Calculated properties

bare Ti(0001), surface Ti atom (bonded to H and 9 Ti; 0.1 Å below the adsorbate-free surface's top heavy atom) beside reacted EtOH (split into C2H5O (on Ti) and H (on Ti)), coverage 0.84 per nm² by RPBE ΔSCF on r2SCAN+rVV10 geometries (remark: its lab check passed, but had no case like this; other products may be lower) -> core-level Ti 2p3/2 binding energy (from the Fermi level, calibrated to one measured line) 453.63 eV, core-level Ti 2p3/2 binding-energy shift (relative to the substrate's own line) -0.10 eV
clean TiN(100), surface Ti atom (bonded to 5 N, and to N of the adsorbate; 0.3 Å above the adsorbate-free surface's top heavy atom) beside the adsorbed product of the step SiH3* → SiH2* + H* (earlier: SiH3(NiPr2) dissociates at its bond to NiPr2), surface coverage 0.86 nm⁻² by RPBE ΔSCF on r2SCAN+rVV10 geometries (remark: its lab check passed, but had no case like this; its calibration, in a metal, may not carry over; the product may have lower forms) -> core-level Ti 2p3/2 binding energy (from the Fermi level, calibrated to one measured line) 455.24 eV
hydroxylated anatase TiO₂(001) surface (4.7 terminal OH/nm²), surface Ti atom (bonded to 6 O; 1.4 Å below the adsorbate-free surface's top heavy atom) beside the adsorbed product of the step O-H* + Ti(OEt)4 → O-Ti(OEt)3* + EtOH, surface coverage 0.78 nm⁻² by PBEsol ΔSCF on r2SCAN+rVV10 geometries (remark: its lab check passed, but had no case like this; the real surface's full reconstruction is left out; its calibration, in a metal, may not carry over; the product may have lower forms; less sure for a transition metal in a compound) -> core-level Ti 2p3/2 binding energy (from the vacuum level of the adsorbate-free surface, calibrated to one measured line) 462.68 eV
amorphous Al2O3 between TiN(001) electrodes, Ti atom (bonded to 5 N at 2.02 to 2.21 Å; 2.2 Å from the defect's centre; in the electrode's outer plane) at an O vacancy (2.2 Å into the amorphous Al2O3 from the electrode's outer plane) in a stack by PBEsol ΔSCF on r2SCAN geometries (remark: atoms' shifts narrowly missed their lab check; one small model of the interface; the stack has a lower, rebuilt form) -> core-level Ti 2p3/2 binding energy (from the Fermi level, calibrated to one measured line) 455.59 eV, core-level Ti 2p binding-energy shift (relative to the mean line inside the electrode without the defect) -0.02 eV, initial-state part of the Ti 2p shift (relative to the mean line inside the electrode without the defect) 0.04 eV, final-state (screening) part of the Ti 2p shift (relative to the mean line inside the electrode without the defect) -0.06 eV